Computed values

According to DFT-PBEsol, magnesium mercury telluride (Mg3HgTe4) [P-43m] has a formation energy referenced to the F-43m phases of MgTe and HgTe of 8.371 meV/atom.